[r²SCAN] amorphous form of InGaZnO4, Ga atom (bonded to 4 O; 3.11 Å from the defect) at interstitial H (charge +1; as a hydroxyl; nearest metals In at 2.6 Å, Ga at 2.7 Å, Zn at 2.7 Å, Zn at 2.8 Å and Ga at 3.0 Å) (remark: not checked against measurements; a learned potential made the glass; without the cell's charged background, about 0.2 eV higher per unit of positive charge; with the core hole its sign may differ): Ga 1s binding energy shift in the initial-state approximation, relative to the Ga mean in the pristine film = 0.00 eV, defect-induced initial-state shift in the Ga 1s binding energy of the same atom = 0.15 eV